Computed values

crystal	case	theory	remark	maximum O-H bond length within the adsorbate [Å]
adsorbed H2O on Ru(10-15) with preadsorbed C2H5 at 5.9 per nm²	slab area 1.35 × 10⁻¹⁴ cm² per cell	rev-vdW-DF2	the layer has a lower arrangement that the search missed; the search may have missed a lower arrangement of the layer	0.99